Compound  Symmetry  Case  Theory  Remark  Formation enthalpy [eV]
InCrO3  R-3  neutral In-on-Cr antisite, 40-atom cell, from the pure elements  DFT (r2SCAN)  -  1.75
CdZn2Te3  C2221  neutral Te vacancy (next to 2 Cd and 2 Zn), 24-atom cell, from the pure elements  optB88-vdW  doubtful: it includes the strain energy of another functional's geometry  2.19
AlGa4Y  Pmma  Al(Ga)⁰ defect (next to 1 Al, 8 Ga and 3 Y), relative to the pure elements, supercell of 48 atoms  DFT (LDA)  doubtful: it includes the strain energy of another functional's geometry  0.09
Al4GaAu3La2  P-4m2  Va(La)⁰ defect, relative to the pure elements, supercell of 30 atoms  hybrid DFT (HSE06)  doubtful: it includes the strain energy of another functional's geometry  4.61
CoYGe  P4/nmm  Co(Y)⁰ defect, relative to the pure elements, supercell of 24 atoms  hybrid DFT (HSE06)  doubtful: it includes the strain energy of another functional's geometry  -0.79
Hf5S3Se5Te2  P3m1  neutral Se-on-S antisite (site 3 of 3), 45-atom cell, from the pure elements  rev-vdW-DF2  doubtful: it includes the strain energy of another functional's geometry  0.50
Pd9AuSn2  P4/mmm  neutral Au-on-Sn antisite, 24-atom cell, from the pure elements  rVV10  doubtful: it includes the strain energy of another functional's geometry  1.33
YSO  Cmce  Va(S)⁰ defect, relative to the pure elements, supercell of 36 atoms  SevenNet-l3i5 (machine-learned potential)  -  0.00
TaTiVO6  P42nm  Ti(V)⁰ defect, relative to the pure elements, supercell of 36 atoms  hybrid DFT (HSE06)  doubtful: it includes the strain energy of another functional's geometry  -0.48
Zn2Cd3Mg3O8  C2/m  Cd(Zn)⁰ defect, relative to the pure elements, supercell of 32 atoms  hybrid DFT (HSE06)  -  1.05
Sr2MnSi2O7  P-421m  neutral O vacancy (site 1 of 3), 48-atom cell, from the pure elements  DFT-PBEsol  -  5.31
Sn8Si7C  P1  Sn(Si)⁰ defect (site 7 of 7), relative to the pure elements, supercell of 32 atoms  DFT (LDA)  -  0.25
InSc4YN6  P-3m1  Va(N)⁰ defect (next to 6 Sc), relative to the pure elements, supercell of 36 atoms  hybrid DFT (HSE06)  doubtful: it includes the strain energy of another functional's geometry  3.70
ReMoTaS6  -  Mo(S)⁰ defect (next to 1 Re and 2 Ta) in a sheet, relative to the pure elements, supercell of 27 atoms  DFT (r2SCAN)  -  5.44
NbTa3C2N2  P3m1  C(N)⁰ defect (next to 4 Ta), relative to the pure elements, supercell of 32 atoms  r2SCAN+rVV10  doubtful: it includes the strain energy of another functional's geometry  1.69
Al5NiRu5Nb  I-4m2  Va(Ru)⁰ defect (next to 6 Al, 2 Nb and 6 Ru), relative to the pure elements, supercell of 24 atoms  PET-OMAD-S (machine-learned potential)  -  1.98
Al2In2P3As  Fmm2  Al(In)⁰ defect, relative to the pure elements, supercell of 32 atoms  DFT (r2SCAN)  -  -0.65
W4TaN5  P-6m2  Va(N)⁰ defect (site 3 of 3), relative to the pure elements, supercell of 40 atoms  DFT-PBEsol  doubtful  0.09
NiMoB2  P21/m  Va(Ni)⁰ defect, relative to the pure elements, supercell of 32 atoms  DFT-PBEsol  -  1.74
Cs3OsO4  I4/mmm  neutral Cs vacancy (8-fold site), 32-atom cell, from the pure elements  MACE-MPA-0 (machine-learned potential)  -  1.30
ScCaS2  R-3m  Va(Ca)⁰ defect, relative to the pure elements, supercell of 28 atoms  PET-OMat-S (machine-learned potential)  -  1.42
La8As5P  I-4  Va(As)⁰ defect (site 2 of 2), relative to the pure elements, supercell of 28 atoms  LAK  doubtful: it includes the strain energy of another functional's geometry  3.85
TaTiSr2O6  Fm-3m  Ti(Ta)⁰ defect, relative to the pure elements, supercell of 40 atoms  hybrid DFT (HSE06)  doubtful: it includes the strain energy of another functional's geometry  -1.60
Sr7Au3  P63mc  neutral Sr vacancy (site 3 of 3), 40-atom cell, Sr-rich  MACE-MPA-0 (machine-learned potential)  -  1.05